Compound	System	Functional	Remark	Result
H-Si(100)(2×1) with one Si-H bond on each dimer atom	one impact of a neutral 50 eV Ar atom, straight down the normal, aimed 0.35 Å off the H atom sitting 1.4 Å above the top and 0.28 Å off the Si atom at the top, slab at 0 K, depth measured downward from the host's highest atom, negative above	r²SCAN molecular dynamics	one trajectory, not a mean	substrate kinetic energy Ek at 352.8 fs 10.65 eV; substrate kinetic energy Ek at 436.4 fs 6.29 eV
α-quartz SiO2(0001) with 9.7 geminal silanols per nm² after 9.7 OH per nm² were exchanged for Cl	one impact of a neutral 50 eV Ar atom, projectile launched perpendicular to the surface, aimed to miss chlorine at height 0.7 Å by 1.93 Å and oxygen at depth 1.4 Å by 0.54 Å, 0 K substrate, negative depths lie above the highest host atom	r²SCAN molecular dynamics	one trajectory, not a mean	substrate kinetic energy Ek at 26.5 fs 2.74 eV; substrate kinetic energy Ek at 30.4 fs 11.19 eV; substrate kinetic energy Ek at 78.4 fs 17.75 eV; substrate kinetic energy Ek at 226.3 fs 9.92 eV; substrate kinetic energy Ek at 423.1 fs 5.50 eV; substrate kinetic energy Ek at 588.7 fs 3.67 eV
hydroxylated monoclinic HfO2(-111), with 2.3 terminal OH and 2.3 bridging OH per nm², after adding 3.1 HF per nm²	one impact of a neutral 25 eV Ar atom, projectile launched perpendicular to the surface, aimed to miss hafnium 2.1 Å deep by 0.31 Å and oxygen 1.6 Å deep by 1.68 Å, 0 K substrate, depths taken from the highest host atom, negative above it	r²SCAN molecular dynamics	one trajectory, not a mean	substrate kinetic energy Ek at 1.2 fs 0.00 eV; substrate kinetic energy Ek at 7.1 fs 0.00 eV; substrate kinetic energy Ek at 13 fs 0.00 eV; substrate kinetic energy Ek at 18.9 fs 0.01 eV; substrate kinetic energy Ek at 26.1 fs 0.42 eV; substrate kinetic energy Ek at 30.1 fs 3.07 eV